Relaxed structures from a DFT study of the etch step (*NH)2(*O)Si(OH) + HF(g) + NH3(g) → (*NH)2SiF(OH) + *OH + NH3(g) (HF breaking the Si-O back bond, with NH3 as the proton's relay) on amorphous Si2N2O with 1.7 NH2, 3.4 OH and 3.4 NH per nm²

They can include metastable forms, forms that only their symmetry keeps from distorting, and reference structures, such as a clean host or a free molecule. Many lattices were held, and may come from another functional. Learned potentials proposed many of the starting structures, and made any amorphous part.

A slab (1 F, 28 H, 39 N, 18 O and 35 Si atoms), relaxed in r2SCAN+rVV10 with the first 43 atoms held:
121
Lattice="10.922 0 0 0.0679 10.7905 0 0 0 27.5" pbc="T T F"
H 0.708 9.594 6
H 10.115 7.177 6.79
N 0.896 10.101 6.853
H 7.609 5.787 6.981
H 4.85 7.588 7.139
H 3.106 3.447 7.18
H 0.412 4.178 7.151
H 6.426 8.573 7.28
H 3.903 5.499 7.486
H 7.761 3.693 7.649
O 9.733 1.228 7.785
H 4.053 0.94 7.923
N 7.094 8.241 7.956
Si 10.594 10.637 7.956
N 2.712 3.195 8.079
Si 4.576 6.609 8.206
Si 7.427 6.565 8.23
Si 10.137 7.73 8.165
N 9.49 9.339 8.226
N 7.232 0.273 8.261
Si 1.631 9.395 8.302
H 3.095 9.39 8.338
N 7.762 3.069 8.437
Si 1.142 3.917 8.402
H 6.286 0.528 8.525
Si 8.35 1.501 8.583
N 0.922 7.84 8.628
Si 3.59 1.934 8.909
Si 7.85 9.495 8.861
N 6.018 6.035 9.082
N 8.939 6.819 9.06
N 0.775 10.541 9.269
N 3.588 7.161 9.469
O 0.424 2.97 9.571
N 1.164 5.246 9.554
Si 1.85 6.815 9.665
O 4.874 2.335 9.835
O 2.588 1.441 10.069
Si 8.107 3.356 10.133
N 8.503 1.684 10.305
N 9.365 4.446 10.44
Si 9.002 6.091 10.548
Si 0.161 4.258 10.594
Si 1.459 0.438 10.608
N 7.649 9.656 10.613
Si 6.163 5.466 10.73
N 6.687 3.828 10.954
Si 3.835 7.177 11.189
Si 7.763 0.535 11.251
Si 5.569 2.564 11.288
O 10.338 6.607 11.289
N 2.104 7.255 11.348
O 2.452 10.035 11.275
N 7.523 6.308 11.391
O 4.796 5.889 11.499
N 0.433 1.041 11.885
N 6.263 1.105 11.963
O 4.394 8.374 12.144
Si 1.807 8.778 12.07
N 0.136 9.107 12.069
O 4.599 3.358 12.301
N 0.418 4.022 12.318
Si 7.954 9.213 12.328
Si 10.422 7.641 12.55
N 8.796 10.731 12.532
Si 10.463 10.611 12.67
Si 0.827 2.422 12.864
Si 7.998 6.417 13.036
N 8.824 7.917 12.969
N 2.445 2.24 13.331
N 6.634 9.343 13.434
Si 5.922 0.187 13.454
Si 3.677 3.383 13.598
Si 10.741 5.077 13.706
N 0.36 6.745 13.702
N 2.312 8.672 13.721
Si 3.987 8.978 13.663
N 8.981 5.158 13.76
N 4.306 10.693 13.757
O 3.189 4.837 14.098
O 10.892 2.142 14.256
N 6.876 6.464 14.3
O 10.71 10.46 14.302
Si 3.238 1.134 14.413
O 6.605 1.038 14.685
Si 6.448 8.107 14.727
Si 1.373 7.668 14.782
N 4.354 2.435 14.893
O 6.727 3.767 14.889
Si 7.717 5.065 15
N 4.774 8.22 14.958
N 0.623 4.551 15.122
Si 0.325 0.868 15.211
Si 6.011 2.386 15.378
H 4.24 7.496 15.436
N 2.006 0.671 15.517
Si 2.243 5.013 15.451
H 10.767 9.08 15.503
H 0.301 3.699 15.552
N 2.332 6.672 15.807
O 0.508 8.495 15.896
O 7.34 8.542 16.029
H 2.262 10.683 16.143
H 3.413 3.379 16.313
H 7.755 7.809 16.501
H 9.52 0.831 16.603
O 10.473 0.975 16.642
N 8.247 5.222 16.593
O 2.838 4.091 16.667
H 2.04 6.853 16.768
H 9.17 5.566 16.854
N 6.308 2.216 17.052
H 7.937 4.536 17.267
H 6.226 1.286 17.44
H 5.923 2.894 17.696
H 0.096 2.551 18.013
H 1.522 3.363 18.035
F 10.737 5.674 18.033
H 0.074 4.708 18.209
N 0.589 3.328 18.448
H 0.685 3.119 19.436

A slab (1 F, 28 H, 39 N, 18 O and 35 Si atoms), relaxed in r2SCAN+rVV10 with the first 43 atoms held:
121
Lattice="10.922 0 0 0.0679 10.7905 0 0 0 27.5" pbc="T T F"
H 0.708 9.594 6
H 10.115 7.177 6.79
N 0.896 10.101 6.853
H 7.609 5.787 6.981
H 4.85 7.588 7.139
H 3.106 3.447 7.18
H 0.412 4.178 7.151
H 6.426 8.573 7.28
H 3.903 5.499 7.486
H 7.761 3.693 7.649
O 9.733 1.228 7.785
H 4.053 0.94 7.923
N 7.094 8.241 7.956
Si 10.594 10.637 7.956
N 2.712 3.195 8.079
Si 4.576 6.609 8.206
Si 7.427 6.565 8.23
Si 10.137 7.73 8.165
N 9.49 9.339 8.226
N 7.232 0.273 8.261
Si 1.631 9.395 8.302
H 3.095 9.39 8.338
N 7.762 3.069 8.437
Si 1.142 3.917 8.402
H 6.286 0.528 8.525
Si 8.35 1.501 8.583
N 0.922 7.84 8.628
Si 3.59 1.934 8.909
Si 7.85 9.495 8.861
N 6.018 6.035 9.082
N 8.939 6.819 9.06
N 0.775 10.541 9.269
N 3.588 7.161 9.469
O 0.424 2.97 9.571
N 1.164 5.246 9.554
Si 1.85 6.815 9.665
O 4.874 2.335 9.835
O 2.588 1.441 10.069
Si 8.107 3.356 10.133
N 8.503 1.684 10.305
N 9.365 4.446 10.44
Si 9.002 6.091 10.548
Si 0.161 4.258 10.594
Si 1.463 0.433 10.605
N 7.653 9.658 10.61
Si 6.166 5.469 10.733
N 6.682 3.829 10.961
Si 3.837 7.172 11.184
Si 7.758 0.541 11.255
Si 5.537 2.587 11.309
O 10.339 6.613 11.281
N 2.107 7.256 11.345
O 2.461 10.033 11.27
N 7.527 6.316 11.396
O 4.797 5.888 11.499
N 0.429 1.027 11.873
N 6.256 1.116 11.97
O 4.412 8.368 12.127
Si 1.819 8.778 12.07
N 0.148 9.105 12.086
O 4.559 3.393 12.319
N 0.442 4.01 12.306
Si 7.967 9.201 12.313
N 8.796 10.726 12.532
Si 10.446 7.629 12.555
Si 10.462 10.607 12.673
Si 0.83 2.407 12.848
Si 8.029 6.412 13.036
N 8.847 7.918 12.984
N 2.445 2.206 13.306
Si 5.935 0.165 13.443
N 6.641 9.316 13.407
Si 3.611 3.418 13.627
Si 10.793 5.046 13.693
N 9.018 5.149 13.735
N 0.398 6.716 13.679
N 2.339 8.656 13.712
Si 4.012 8.951 13.652
N 4.325 10.661 13.751
O 10.859 2.114 14.208
O 3.022 4.757 14.268
N 6.923 6.448 14.32
O 10.694 10.451 14.325
Si 3.255 1.113 14.369
O 6.633 0.993 14.685
Si 6.454 8.089 14.715
N 4.38 2.401 14.842
O 6.769 3.721 14.828
Si 1.443 7.596 14.759
Si 7.756 5.014 14.959
N 4.789 8.181 14.953
N 0.564 4.465 15.137
Si 0.343 0.888 15.177
Si 6.029 2.358 15.33
H 4.247 7.419 15.372
H 10.941 9.134 15.359
N 2.02 0.646 15.487
H 10.779 4.275 15.838
Si 2.093 4.955 15.804
N 2.417 6.662 15.814
O 0.539 8.46 15.833
H 8.239 8.582 15.949
H 2.247 10.576 16.008
H 3.607 3.294 16.079
O 7.282 8.562 16.053
N 8.387 4.989 16.53
O 10.534 1.03 16.645
H 9.572 1.101 16.612
O 3.027 3.842 16.664
H 2.211 7.016 16.745
H 8.948 5.747 16.892
N 6.307 2.231 17.022
H 7.925 4.461 17.255
H 6.204 1.301 17.409
F 1.239 5.159 17.404
H 2.132 2.929 17.614
H 5.826 2.893 17.618
H 0.621 2.083 17.757
N 1.268 2.738 18.225
H 0.893 3.709 18.22
H 1.505 2.419 19.156

A slab (1 F, 28 H, 39 N, 18 O and 35 Si atoms), relaxed in r2SCAN+rVV10 with the first 43 atoms held:
121
Lattice="10.922 0 0 0.0679 10.7905 0 0 0 27.5" pbc="T T F"
H 0.708 9.594 6
H 10.115 7.177 6.79
N 0.896 10.101 6.853
H 7.609 5.787 6.981
H 4.85 7.588 7.139
H 3.106 3.447 7.18
H 0.412 4.178 7.151
H 6.426 8.573 7.28
H 3.903 5.499 7.486
H 7.761 3.693 7.649
O 9.733 1.228 7.785
H 4.053 0.94 7.923
N 7.094 8.241 7.956
Si 10.594 10.637 7.956
N 2.712 3.195 8.079
Si 4.576 6.609 8.206
Si 7.427 6.565 8.23
Si 10.137 7.73 8.165
N 9.49 9.339 8.226
N 7.232 0.273 8.261
Si 1.631 9.395 8.302
H 3.095 9.39 8.338
N 7.762 3.069 8.437
Si 1.142 3.917 8.402
H 6.286 0.528 8.525
Si 8.35 1.501 8.583
N 0.922 7.84 8.628
Si 3.59 1.934 8.909
Si 7.85 9.495 8.861
N 6.018 6.035 9.082
N 8.939 6.819 9.06
N 0.775 10.541 9.269
N 3.588 7.161 9.469
O 0.424 2.97 9.571
N 1.164 5.246 9.554
Si 1.85 6.815 9.665
O 4.874 2.335 9.835
O 2.588 1.441 10.069
Si 8.107 3.356 10.133
N 8.503 1.684 10.305
N 9.365 4.446 10.44
Si 9.002 6.091 10.548
Si 0.161 4.258 10.594
Si 1.46 0.437 10.607
N 7.655 9.661 10.616
Si 6.162 5.467 10.729
N 6.682 3.83 10.961
Si 3.836 7.176 11.184
Si 7.762 0.546 11.263
Si 5.533 2.591 11.313
O 10.332 6.616 11.288
N 2.107 7.258 11.343
O 2.454 10.034 11.274
N 7.524 6.318 11.388
O 4.799 5.893 11.5
N 0.426 1.03 11.875
N 6.266 1.127 11.988
O 4.419 8.375 12.122
Si 1.811 8.777 12.07
N 0.141 9.102 12.092
O 4.566 3.4 12.325
N 0.435 4.01 12.302
Si 7.973 9.206 12.318
N 8.798 10.728 12.543
Si 10.444 7.626 12.567
Si 10.468 10.611 12.683
Si 0.827 2.41 12.854
Si 8.024 6.408 13.019
N 8.84 7.914 12.997
N 2.446 2.227 13.287
N 6.647 9.324 13.421
Si 5.935 0.177 13.458
Si 3.594 3.458 13.627
Si 4.006 8.969 13.638
Si 10.805 5.044 13.694
N 9.022 5.15 13.722
N 0.407 6.706 13.677
N 2.341 8.651 13.709
N 4.325 10.675 13.743
O 10.866 2.121 14.22
O 3.063 4.802 14.283
N 6.9 6.426 14.3
O 10.715 10.46 14.322
Si 3.246 1.133 14.352
O 6.615 0.995 14.729
Si 6.445 8.084 14.696
N 4.374 2.417 14.825
Si 1.449 7.589 14.758
O 6.888 3.669 14.884
Si 7.782 5.033 14.941
N 4.782 8.185 14.939
N 0.552 4.474 15.14
Si 0.344 0.896 15.21
Si 5.991 2.374 15.325
H 10.972 9.154 15.328
H 4.184 7.469 15.366
N 2.027 0.676 15.469
H 10.866 3.948 15.752
N 2.417 6.672 15.844
O 0.517 8.447 15.81
Si 2.009 4.963 15.947
H 8.221 8.518 15.974
H 3.506 3.304 16.116
O 7.262 8.484 16.067
H 2.29 10.719 16.129
H 4.831 5.491 16.152
H 9.597 0.655 16.624
O 10.506 0.971 16.645
N 8.219 5.25 16.589
O 3.013 3.894 16.717
H 8.918 5.966 16.765
H 2.152 7.059 16.751
N 5.988 2.489 17.061
H 8.5 4.422 17.101
N 5.28 5.335 17.063
H 6.199 5.8 17.116
H 5.441 4.297 17.17
F 1.206 5.201 17.42
H 5.276 1.933 17.523
H 6.867 2.335 17.543
H 4.62 5.643 17.772

A slab (1 F, 28 H, 39 N, 18 O and 35 Si atoms), relaxed in r2SCAN+rVV10 with the first 43 atoms held:
121
Lattice="10.922 0 0 0.0679 10.7905 0 0 0 27.5" pbc="T T F"
H 0.708 9.594 6
H 10.115 7.177 6.79
N 0.896 10.101 6.853
H 7.609 5.787 6.981
H 4.85 7.588 7.139
H 3.106 3.447 7.18
H 0.412 4.178 7.151
H 6.426 8.573 7.28
H 3.903 5.499 7.486
H 7.761 3.693 7.649
O 9.733 1.228 7.785
H 4.053 0.94 7.923
N 7.094 8.241 7.956
Si 10.594 10.637 7.956
N 2.712 3.195 8.079
Si 4.576 6.609 8.206
Si 7.427 6.565 8.23
Si 10.137 7.73 8.165
N 9.49 9.339 8.226
N 7.232 0.273 8.261
Si 1.631 9.395 8.302
H 3.095 9.39 8.338
N 7.762 3.069 8.437
Si 1.142 3.917 8.402
H 6.286 0.528 8.525
Si 8.35 1.501 8.583
N 0.922 7.84 8.628
Si 3.59 1.934 8.909
Si 7.85 9.495 8.861
N 6.018 6.035 9.082
N 8.939 6.819 9.06
N 0.775 10.541 9.269
N 3.588 7.161 9.469
O 0.424 2.97 9.571
N 1.164 5.246 9.554
Si 1.85 6.815 9.665
O 4.874 2.335 9.835
O 2.588 1.441 10.069
Si 8.107 3.356 10.133
N 8.503 1.684 10.305
N 9.365 4.446 10.44
Si 9.002 6.091 10.548
Si 0.161 4.258 10.594
Si 1.466 0.428 10.614
N 7.667 9.656 10.61
Si 6.162 5.458 10.719
N 6.69 3.825 10.953
Si 3.832 7.157 11.202
Si 7.78 0.534 11.252
Si 5.584 2.547 11.276
O 10.327 6.623 11.29
O 2.447 10.017 11.293
N 7.512 6.322 11.373
N 2.099 7.242 11.351
O 4.797 5.871 11.48
N 0.449 1.028 11.902
N 6.276 1.09 11.938
Si 1.812 8.753 12.092
N 0.145 9.093 12.119
O 4.383 8.345 12.186
O 4.606 3.26 12.302
N 0.367 4.021 12.341
Si 7.955 9.226 12.318
N 8.812 10.731 12.535
Si 10.405 7.631 12.569
Si 10.475 10.606 12.7
Si 0.81 2.429 12.87
Si 7.955 6.44 13.018
N 8.806 7.928 12.984
Si 5.888 0.212 13.427
N 2.417 2.319 13.357
N 6.62 9.376 13.402
Si 3.678 3.452 13.586
O 3.429 5.015 13.75
Si 10.652 5.055 13.724
N 8.895 5.163 13.736
N 0.314 6.696 13.713
Si 3.974 8.991 13.693
N 4.267 10.723 13.738
N 2.316 8.607 13.754
O 10.854 2.126 14.242
N 6.838 6.529 14.29
O 10.703 10.455 14.343
Si 3.215 1.191 14.414
H 3.019 5.476 14.526
O 6.534 1.075 14.666
Si 6.46 8.184 14.715
O 6.669 3.786 14.813
Si 1.367 7.567 14.773
N 4.291 2.508 14.929
Si 7.616 5.099 14.969
N 4.8 8.321 15.023
Si 0.311 0.891 15.238
N 0.265 4.505 15.261
Si 5.956 2.428 15.366
H 10.964 9.151 15.422
N 1.992 0.686 15.503
H 10.763 3.625 15.526
H 4.421 7.551 15.563
N 2.214 6.391 15.704
O 0.512 8.425 15.871
H 8.282 8.545 15.962
O 7.325 8.607 16.042
H 2.275 10.739 16.168
H 2.988 3.421 16.308
H 2.992 6.679 16.307
Si 1.391 5.051 16.401
N 8.006 5.206 16.616
H 9.524 0.956 16.667
O 10.486 1.015 16.667
O 2.458 3.946 16.935
H 8.727 5.84 16.933
N 6.344 2.284 17.025
H 8.06 4.33 17.123
H 5.7 6.061 17.197
H 6.257 1.363 17.435
N 4.72 6.245 17.414
H 4.288 5.352 17.642
H 5.991 2.975 17.673
F 0.646 5.468 17.746
H 4.721 6.798 18.266

A slab (1 F, 28 H, 39 N, 18 O and 35 Si atoms), relaxed in r2SCAN+rVV10 with the first 43 atoms held:
121
Lattice="10.922 0 0 0.0679 10.7905 0 0 0 27.5" pbc="T T F"
H 0.708 9.594 6
H 10.115 7.177 6.79
N 0.896 10.101 6.853
H 7.609 5.787 6.981
H 4.85 7.588 7.139
H 3.106 3.447 7.18
H 0.412 4.178 7.151
H 6.426 8.573 7.28
H 3.903 5.499 7.486
H 7.761 3.693 7.649
O 9.733 1.228 7.785
H 4.053 0.94 7.923
N 7.094 8.241 7.956
Si 10.594 10.637 7.956
N 2.712 3.195 8.079
Si 4.576 6.609 8.206
Si 7.427 6.565 8.23
Si 10.137 7.73 8.165
N 9.49 9.339 8.226
N 7.232 0.273 8.261
Si 1.631 9.395 8.302
H 3.095 9.39 8.338
N 7.762 3.069 8.437
Si 1.142 3.917 8.402
H 6.286 0.528 8.525
Si 8.35 1.501 8.583
N 0.922 7.84 8.628
Si 3.59 1.934 8.909
Si 7.85 9.495 8.861
N 6.018 6.035 9.082
N 8.939 6.819 9.06
N 0.775 10.541 9.269
N 3.588 7.161 9.469
O 0.424 2.97 9.571
N 1.164 5.246 9.554
Si 1.85 6.815 9.665
O 4.874 2.335 9.835
O 2.588 1.441 10.069
Si 8.107 3.356 10.133
N 8.503 1.684 10.305
N 9.365 4.446 10.44
Si 9.002 6.091 10.548
Si 0.161 4.258 10.594
Si 1.458 0.44 10.606
N 7.647 9.652 10.604
Si 6.162 5.465 10.729
N 6.688 3.827 10.954
Si 7.761 0.532 11.244
Si 3.829 7.17 11.191
Si 5.573 2.56 11.283
O 10.326 6.595 11.321
O 2.45 10.033 11.271
N 7.521 6.309 11.39
N 2.099 7.249 11.351
O 4.792 5.882 11.497
N 0.426 1.044 11.872
N 6.259 1.097 11.947
N 0.126 9.103 12.039
Si 1.796 8.779 12.064
O 4.381 8.363 12.152
O 4.609 3.342 12.306
N 0.412 4.018 12.326
Si 7.95 9.212 12.314
N 8.791 10.727 12.521
Si 10.413 7.654 12.568
Si 10.46 10.609 12.659
Si 0.824 2.408 12.871
Si 7.991 6.419 13.036
N 8.811 7.923 12.982
N 2.445 2.223 13.335
Si 5.917 0.183 13.436
N 6.62 9.338 13.4
Si 3.685 3.351 13.599
Si 10.736 5.089 13.707
N 0.34 6.768 13.743
N 2.296 8.693 13.722
Si 3.976 8.98 13.665
N 8.971 5.161 13.769
N 4.307 10.686 13.755
O 3.21 4.811 14.088
O 10.913 2.116 14.276
N 6.865 6.47 14.299
O 10.717 10.437 14.264
Si 3.229 1.115 14.424
O 6.609 1.035 14.66
Si 6.435 8.12 14.707
Si 1.373 7.707 14.8
N 4.348 2.415 14.906
O 6.714 3.762 14.914
Si 7.701 5.062 14.999
N 4.766 8.221 14.967
N 0.621 4.544 15.12
Si 0.315 0.801 15.219
H 0.417 3.578 15.346
Si 6.007 2.364 15.381
Si 2.249 5.004 15.417
H 4.251 7.441 15.372
N 2.005 0.631 15.518
N 2.356 6.656 15.756
O 0.605 8.6 15.932
H 8.226 8.639 15.938
O 7.269 8.584 16.039
H 2.264 10.633 16.131
H 3.334 3.36 16.398
H 9.52 0.871 16.617
O 10.479 0.96 16.646
N 8.309 5.136 16.578
H 0.227 8.033 16.641
O 2.784 4.114 16.688
H 2.29 6.897 16.738
H 8.882 5.928 16.86
N 6.311 2.15 17.049
H 7.709 4.836 17.333
H 6.228 1.207 17.406
H 10.33 4.05 17.514
H 5.933 2.805 17.718
F 10.544 6.842 17.678
H 1.022 4.181 17.836
H 10.826 5.771 17.903
N 0.095 4.505 18.114
H 10.845 4.226 19.074

A slab (1 F, 28 H, 39 N, 18 O and 35 Si atoms), relaxed in r2SCAN+rVV10 with the first 43 atoms held:
121
Lattice="10.922 0 0 0.0679 10.7905 0 0 0 27.5" pbc="T T F"
H 0.708 9.594 6
H 10.115 7.177 6.79
N 0.896 10.101 6.853
H 7.609 5.787 6.981
H 4.85 7.588 7.139
H 3.106 3.447 7.18
H 0.412 4.178 7.151
H 6.426 8.573 7.28
H 3.903 5.499 7.486
H 7.761 3.693 7.649
O 9.733 1.228 7.785
H 4.053 0.94 7.923
N 7.094 8.241 7.956
Si 10.594 10.637 7.956
N 2.712 3.195 8.079
Si 4.576 6.609 8.206
Si 7.427 6.565 8.23
Si 10.137 7.73 8.165
N 9.49 9.339 8.226
N 7.232 0.273 8.261
Si 1.631 9.395 8.302
H 3.095 9.39 8.338
N 7.762 3.069 8.437
Si 1.142 3.917 8.402
H 6.286 0.528 8.525
Si 8.35 1.501 8.583
N 0.922 7.84 8.628
Si 3.59 1.934 8.909
Si 7.85 9.495 8.861
N 6.018 6.035 9.082
N 8.939 6.819 9.06
N 0.775 10.541 9.269
N 3.588 7.161 9.469
O 0.424 2.97 9.571
N 1.164 5.246 9.554
Si 1.85 6.815 9.665
O 4.874 2.335 9.835
O 2.588 1.441 10.069
Si 8.107 3.356 10.133
N 8.503 1.684 10.305
N 9.365 4.446 10.44
Si 9.002 6.091 10.548
Si 0.161 4.258 10.594
Si 1.456 0.443 10.607
N 7.645 9.656 10.604
Si 6.161 5.465 10.727
N 6.687 3.828 10.955
Si 7.76 0.537 11.247
Si 3.829 7.168 11.191
Si 5.569 2.564 11.286
O 10.325 6.587 11.328
O 2.447 10.035 11.272
N 7.52 6.313 11.382
N 2.099 7.246 11.351
O 4.793 5.883 11.497
N 0.42 1.049 11.872
N 6.261 1.103 11.953
N 0.12 9.097 12.009
Si 1.792 8.776 12.059
O 4.378 8.362 12.153
O 4.595 3.347 12.3
N 0.398 4.016 12.337
Si 7.949 9.215 12.309
N 8.792 10.728 12.523
Si 10.41 7.657 12.564
Si 10.462 10.601 12.641
Si 0.81 2.406 12.889
Si 7.988 6.425 13.025
N 8.809 7.927 12.98
N 2.436 2.228 13.333
Si 5.917 0.18 13.436
N 6.619 9.336 13.396
Si 3.671 3.362 13.594
Si 10.722 5.1 13.711
N 2.287 8.692 13.718
Si 3.965 8.983 13.662
N 4.305 10.688 13.737
N 8.96 5.174 13.771
N 0.329 6.783 13.751
O 3.188 4.818 14.089
O 10.756 10.399 14.234
O 10.916 2.095 14.31
N 6.829 6.46 14.259
Si 3.233 1.116 14.409
O 6.602 1.012 14.675
Si 6.423 8.111 14.685
O 6.752 3.697 14.759
Si 1.363 7.721 14.813
N 4.343 2.423 14.896
Si 7.642 5.048 14.95
N 4.759 8.227 14.966
N 0.597 4.556 15.128
Si 0.326 0.758 15.211
Si 6.001 2.366 15.348
H 0.39 3.594 15.369
Si 2.231 5.014 15.423
H 4.238 7.454 15.381
N 2.024 0.609 15.499
N 2.339 6.666 15.769
H 8.224 8.783 15.799
O 7.319 8.518 16.002
O 0.597 8.62 15.956
H 2.304 10.613 16.106
H 3.291 3.354 16.389
O 10.425 0.864 16.608
N 8.078 5.16 16.598
O 2.755 4.113 16.687
H 2.234 6.881 16.759
H 0.52 8.123 16.808
N 6.259 2.295 17.039
H 8.069 6.093 16.994
H 10.335 0.028 17.076
H 7.587 4.502 17.197
H 6.711 1.464 17.395
H 10.098 4.815 17.409
H 5.514 2.577 17.66
H 0.711 4.337 17.82
N 10.847 4.921 18.102
H 0.282 6.156 18.148
F 0.606 7.245 18.168
H 10.509 4.593 19

A slab (1 F, 28 H, 39 N, 18 O and 35 Si atoms), relaxed in r2SCAN+rVV10 with the first 43 atoms held:
121
Lattice="10.922 0 0 0.0679 10.7905 0 0 0 27.5" pbc="T T F"
H 0.708 9.594 6
H 10.115 7.177 6.79
N 0.896 10.101 6.853
H 7.609 5.787 6.981
H 4.85 7.588 7.139
H 3.106 3.447 7.18
H 0.412 4.178 7.151
H 6.426 8.573 7.28
H 3.903 5.499 7.486
H 7.761 3.693 7.649
O 9.733 1.228 7.785
H 4.053 0.94 7.923
N 7.094 8.241 7.956
Si 10.594 10.637 7.956
N 2.712 3.195 8.079
Si 4.576 6.609 8.206
Si 7.427 6.565 8.23
Si 10.137 7.73 8.165
N 9.49 9.339 8.226
N 7.232 0.273 8.261
Si 1.631 9.395 8.302
H 3.095 9.39 8.338
N 7.762 3.069 8.437
Si 1.142 3.917 8.402
H 6.286 0.528 8.525
Si 8.35 1.501 8.583
N 0.922 7.84 8.628
Si 3.59 1.934 8.909
Si 7.85 9.495 8.861
N 6.018 6.035 9.082
N 8.939 6.819 9.06
N 0.775 10.541 9.269
N 3.588 7.161 9.469
O 0.424 2.97 9.571
N 1.164 5.246 9.554
Si 1.85 6.815 9.665
O 4.874 2.335 9.835
O 2.588 1.441 10.069
Si 8.107 3.356 10.133
N 8.503 1.684 10.305
N 9.365 4.446 10.44
Si 9.002 6.091 10.548
Si 0.161 4.258 10.594
Si 1.459 0.438 10.608
N 7.648 9.655 10.611
Si 6.162 5.464 10.728
N 6.686 3.827 10.954
Si 7.761 0.535 11.249
Si 3.835 7.175 11.189
Si 5.568 2.564 11.289
O 10.336 6.604 11.294
N 2.104 7.253 11.348
O 2.451 10.033 11.271
N 7.523 6.305 11.385
O 4.793 5.885 11.495
N 0.435 1.041 11.887
N 6.261 1.103 11.957
O 4.395 8.371 12.144
Si 1.805 8.777 12.067
N 0.133 9.105 12.064
O 4.603 3.356 12.309
N 0.412 4.021 12.323
Si 7.951 9.214 12.328
N 8.795 10.731 12.529
Si 10.417 7.642 12.552
Si 10.46 10.61 12.665
Si 0.827 2.422 12.869
Si 7.99 6.414 13.03
N 8.817 7.915 12.97
N 2.445 2.243 13.335
N 6.631 9.347 13.432
Si 5.921 0.193 13.453
Si 3.68 3.381 13.608
Si 10.743 5.081 13.713
N 0.359 6.749 13.704
N 2.311 8.675 13.718
Si 3.987 8.982 13.661
N 4.304 10.695 13.748
N 8.983 5.17 13.78
O 3.199 4.837 14.111
O 10.898 2.137 14.268
N 6.838 6.451 14.264
O 10.707 10.453 14.296
Si 3.24 1.134 14.413
O 6.596 1.053 14.678
Si 6.444 8.1 14.716
Si 1.374 7.673 14.78
N 4.355 2.429 14.899
O 6.775 3.758 14.91
Si 7.713 5.093 15.005
N 4.775 8.236 14.964
N 0.625 4.556 15.13
Si 0.329 0.852 15.21
Si 6.006 2.402 15.39
H 4.242 7.509 15.441
N 2.009 0.662 15.513
H 0.327 3.679 15.528
Si 2.247 5.017 15.459
H 10.758 9.07 15.501
N 2.336 6.68 15.803
O 0.508 8.497 15.895
O 7.358 8.478 16.018
H 2.269 10.675 16.139
H 3.48 3.448 16.39
H 7.85 7.726 16.38
H 9.544 0.682 16.608
O 10.476 0.93 16.643
N 8.247 5.381 16.58
O 2.824 4.109 16.688
H 2.063 6.869 16.767
H 9.22 5.488 16.869
N 6.164 2.353 17.085
H 7.66 5.175 17.375
H 6.987 2.766 17.5
H 5.902 1.516 17.588
H 1.589 3.296 18.044
H 0.198 2.416 18.062
F 10.666 5.484 18.094
H 0.076 4.533 18.27
N 0.674 3.207 18.49
H 0.813 2.999 19.472

A slab (1 F, 28 H, 39 N, 18 O and 35 Si atoms), relaxed in r2SCAN+rVV10 with the first 43 atoms held:
121
Lattice="10.922 0 0 0.0679 10.7905 0 0 0 27.5" pbc="T T F"
H 0.708 9.594 6
H 10.115 7.177 6.79
N 0.896 10.101 6.853
H 7.609 5.787 6.981
H 4.85 7.588 7.139
H 3.106 3.447 7.18
H 0.412 4.178 7.151
H 6.426 8.573 7.28
H 3.903 5.499 7.486
H 7.761 3.693 7.649
O 9.733 1.228 7.785
H 4.053 0.94 7.923
N 7.094 8.241 7.956
Si 10.594 10.637 7.956
N 2.712 3.195 8.079
Si 4.576 6.609 8.206
Si 7.427 6.565 8.23
Si 10.137 7.73 8.165
N 9.49 9.339 8.226
N 7.232 0.273 8.261
Si 1.631 9.395 8.302
H 3.095 9.39 8.338
N 7.762 3.069 8.437
Si 1.142 3.917 8.402
H 6.286 0.528 8.525
Si 8.35 1.501 8.583
N 0.922 7.84 8.628
Si 3.59 1.934 8.909
Si 7.85 9.495 8.861
N 6.018 6.035 9.082
N 8.939 6.819 9.06
N 0.775 10.541 9.269
N 3.588 7.161 9.469
O 0.424 2.97 9.571
N 1.164 5.246 9.554
Si 1.85 6.815 9.665
O 4.874 2.335 9.835
O 2.588 1.441 10.069
Si 8.107 3.356 10.133
N 8.503 1.684 10.305
N 9.365 4.446 10.44
Si 9.002 6.091 10.548
Si 0.161 4.258 10.594
Si 1.456 0.443 10.607
N 7.652 9.655 10.617
Si 6.161 5.465 10.728
N 6.686 3.828 10.954
Si 3.835 7.182 11.187
Si 7.764 0.535 11.254
Si 5.568 2.563 11.291
O 10.335 6.611 11.29
N 2.102 7.257 11.347
O 2.447 10.035 11.267
N 7.523 6.309 11.382
O 4.796 5.896 11.5
N 0.436 1.045 11.89
N 6.263 1.103 11.962
O 4.392 8.387 12.132
Si 1.797 8.782 12.059
N 0.127 9.111 12.074
O 4.604 3.364 12.306
N 0.424 4.024 12.323
Si 7.954 9.214 12.336
N 8.796 10.732 12.539
Si 10.414 7.643 12.551
Si 10.463 10.62 12.683
Si 0.839 2.423 12.87
Si 7.992 6.407 13.024
N 8.817 7.911 12.979
N 2.455 2.245 13.341
Si 5.927 0.195 13.464
N 6.638 9.34 13.451
Si 3.695 3.38 13.615
Si 3.977 8.997 13.645
Si 10.746 5.076 13.707
N 0.361 6.745 13.698
N 2.303 8.689 13.709
N 8.984 5.156 13.754
N 4.309 10.7 13.759
O 3.189 4.836 14.106
O 10.903 2.159 14.264
N 6.846 6.44 14.263
O 10.722 10.479 14.312
Si 3.25 1.145 14.43
O 6.609 1.047 14.682
Si 6.416 8.074 14.709
Si 1.369 7.685 14.761
N 4.373 2.435 14.901
N 4.746 8.213 14.936
O 6.747 3.779 14.966
Si 7.729 5.078 15.002
Si 0.33 0.89 15.235
N 0.611 4.578 15.157
Si 6.027 2.38 15.43
H 4.19 7.471 15.359
N 2.014 0.683 15.523
H 0.337 3.686 15.541
Si 2.249 5.024 15.456
H 10.798 9.123 15.5
N 2.34 6.695 15.788
O 0.493 8.484 15.888
O 7.201 8.377 16.122
H 2.281 10.753 16.21
H 7.862 7.703 16.348
H 3.388 3.435 16.493
N 8.368 5.41 16.532
H 9.374 5.491 16.615
H 9.547 0.989 16.671
O 10.51 0.989 16.667
O 2.858 4.216 16.729
H 2.074 6.907 16.747
N 6.324 2.189 17.077
H 4.403 6.201 17.328
H 7.934 5.042 17.376
H 5.667 7.268 17.432
H 6.144 1.313 17.541
H 6.342 2.976 17.718
N 5.144 6.548 17.933
H 5.952 5.464 18.34
F 6.554 4.649 18.606
H 4.701 6.987 18.733
